Calculated properties

Crystal  Symmetry  System  Functional  Conduction band minimum below the vacuum level [eV]
TlHF2  -  (100)-oriented film, thickness ≈ 9 Å, indices referred to the ordered cell  DFT (LDA)  3.70
Li2AgAsS4  I-42m, No. 121  (100) facet, 5.5 Å thick film  DFT-r2SCAN  3.84
Ga2PSb  P3m1  (11-20) surface, 4.1 Å film  HSE12+SOC  3.46
SrGeV2O8  C2/m, No. 12  (100) facet, 8.4 Å thick film  DFT-r2SCAN  5.48
scandium thiophosphate (ScPS4)  -  Pb_{Sc} in a sheet, sublattice concentration 1/6  DFT (LDA)  6.28
RbKCaH4  I4mm, No. 107  (100) facet, 8.8 Å thick film  DFT-PBEsol  0.90
alpha-cesium perrhenate  -  (001) facet, 14.7 Å thick film  HSE06@PBE  2.67
Na2UO3  C2/m  (010) surface, 10.2 Å film  HISS  1.34